First-principles data

CaMgSn2O6 (R3) | vdW-DF-C09 | mixing enthalpy with respect to R-3 CaSnO3 and R-3 MgSnO3: 8.629 meV atom⁻¹